First-principles data

With rev-vdW-DF2, we obtain for trigonal LuHBrI (P3̄m1) (ordering with P3̄m1 symmetry, 15% of pairs unlike) a total energy with respect to the P3̄m1 configuration with 10% unlike-atom pairs of 0.664 meV/atom.